Tl2TeO3 [P21/c] by r2SCAN+rVV10 => electron occupation of the 6s subshell per thallium atom 1.7, centroid of the occupied Tl 6s PDOS (E_VBM = 0) -3.24 eV, electron occupation of the 6p subshell per thallium atom 0.8, centroid of the occupied Tl 6p PDOS (E_VBM = 0) -2.99 eV, electron occupation of the 5s subshell per tellurium atom 1.3, centroid of the occupied Te 5s PDOS (E_VBM = 0) -8.55 eV